Simulation summary

| Compound | Space group | Case | expt. | Functional | Remark | Result |
|---|---|---|---|---|---|---|
| Au | Fm-3m | Zr substituting for Au, 1 in 27 | - | GGA-PBEsol | - | average DOS within approximately ±0.4 eV of the Fermi level 0.386 states/eV per atom |
| tetragonal NbFePb2O6 | I4/mmm | - | PbFe0.5Nb0.5O3 (alloy, rhombohedral perovskite, R3): ordered moment 0.8 μB (polycrystal, for Fe, 77 K, neutron diffraction) | r²SCAN | not the ground state | average DOS within approximately ±0.4 eV of the Fermi level 0.007 states/eV per atom; largest local spin magnetic moment μ_spin 4.077 μB |
| D022 TaAl3 | I4/mmm | Hg substituting for Al (site 1 of 2), 1 in 27 | - | OFR2 | - | average DOS within approximately ±0.4 eV of the Fermi level 0.205 states/eV per atom |
| monoclinic Zr3N2 | C2/m | Hf(Zr) (site 1 of 2), 1-in-21 replacement | - | mTASK | - | average DOS within approximately ±0.4 eV of the Fermi level 0.379 states/eV per atom |
| monoclinic GaSn2CuO4 (100) | C2/m | thickness t = 11.3 Å | - | mBEEF | - | ionization potential 4.84 eV |
| orthorhombic Ga3ZnIr2Fe4Ru2Ti4 | Fmm2 | - | - | GGA-PBEsol | - | average volume per atom 13.0 A^3/atom |
| La2Ag3GaAl4 | P-4m2 | - | - | GGA-PBEsol | - | average DOS within approximately ±0.4 eV of the Fermi level 0.481 states/eV per atom |
| Ta5Ru6Cu | Immm | (001) surface, 6.6 Å film | - | r²SCAN | - | work function 4.88 eV |
| orthorhombic Ca2SrTe3 (010) | Immm | thickness t = 9.6 Å | - | GGA-PBEsol | - | ionization potential 4.57 eV |
| tetragonal SnAl2Te | I-42d | - | - | GGA-PBEsol | - | enthalpy of formation -0.06 eV/atom |
| trigonal Ga2Fe6B | P31m | V(Fe)^{0} (9-fold site), simulation box of 27 atoms | - | HSE | - | average DOS within approximately ±0.4 eV of the Fermi level 0.245 states/eV per atom; degree of spin polarisation around EF -47.94 %; total magnetization of the cell 44.84 μB; largest local spin magnetic moment μ_spin 2.985 μB |
| rhombohedral ZnPd2CoSc4 | R-3m | V(Sc)^{0} (next to 1 Co, 4 Pd, 6 Sc and 3 Zn), simulation box of 32 atoms | - | HSEsol | - | average DOS within approximately ±0.4 eV of the Fermi level 0.444 states/eV per atom |
| orthorhombic Sc3GeTe2 (001) | Fddd | thickness t = 18.0 Å | - | HISS | - | average DOS within approximately ±0.2 eV of the Fermi level 0.346 states/eV per atom |
| ScInN2 | C2/c | C substituting for N (next to 3 In and 3 Sc), 1 in 16 | - | r2SCAN+D3(BJ) | - | largest local spin magnetic moment μ_spin 0.402 μB |
| trigonal Ir3Mg2Sb (10-10) | P-3m1 | thickness t = 3.8 Å | - | rev-vdW-DF2 | - | average DOS within approximately ±0.2 eV of the Fermi level 1.113 states/eV per atom |
| CuB2C8N8 | - | sheet | - | r²SCAN | - | largest local spin magnetic moment μ_spin 0.755 μB |
| monoclinic PdPt8Ca2Sr | C2/m | Pt(Ca)^{0}, simulation box of 36 atoms | - | r²SCAN | - | average DOS within approximately ±0.4 eV of the Fermi level 0.612 states/eV per atom |
| delta′-SrSiO3 | P21/c | Ga(Si) (site 1 of 2), 1-in-8 replacement | - | optB88-vdW | - | total magnetization of the cell 1 μB; largest local spin magnetic moment μ_spin 0.488 μB |
| monoclinic Fe2YO4 | P2/m | - | - | GGA-PBEsol | - | average DOS within approximately ±0.4 eV of the Fermi level 0.451 states/eV per atom; largest local spin magnetic moment μ_spin 3.392 μB |
| tetragonal Al4Ni3Rh | P4/mmm | - | - | r²SCAN | - | cell parameter a 2.905 Å; lattice parameter c 11.51 Å; ρ 6.617 g/cm^3; average nearest-neighbor distance 2.495 Å; smallest interatomic separation 2.481 Å |
| orthorhombic ReUB4 | Cmmm | - | - | GGA-PBEsol | - | average DOS within approximately ±0.4 eV of the Fermi level 0.708 states/eV per atom |
| tetragonal AlNi2Ti2 | P4/mbm | - | - | HSEsol | - | average DOS within approximately ±0.2 eV of the Fermi level 0.403 states/eV per atom |
| orthorhombic NiMgO2 | Pmmm | - | - | r²SCAN | - | cell parameter a 2.954 Å; cell parameter along the b axis 2.956 Å; lattice parameter c 4.171 Å |
| tetragonal SnMnLi2Se4 | I-4 | Ag(Mn), 1-in-4 replacement | undoped SnMnLi2Se4 (orthorhombic): band gap 2.03 eV | CAM-B3LYP | - | theoretical largest gap near EF 2.411 eV; theoretical energy gap between occupied and unoccupied states 0.000 eV; largest local spin magnetic moment μ_spin 4.503 μB |